DFT results

| formula | space group | system | theory | result |
|---|---|---|---|---|
| HfGeO₄ (hafnium germanate) | I4₁/amd, no. 141 | V_O⁰ | r2SCAN meta-GGA | change of the net moment by a vacancy 0.00 μB |
| Ga₁₆Ir₇Sc₆ | Fm3̄m, no. 225 | - | r2SCAN meta-GGA | density 9.63 g/cm³; energy above competing phases 58 meV/atom; cohesive energy 4.82 eV/atom; states at Fermi level 0.52 per eV per atom |